Calculations on the dissociation of adsorbed CF₂O into adsorbed CF₂ and O on Ir(100) with rev-vdW-DF2 (remark: this method missed its lab check) yield an activation barrier from the adsorbed reactant of 0.53 eV and an energy of the transition state relative to the gas-phase reactant of -0.13 eV.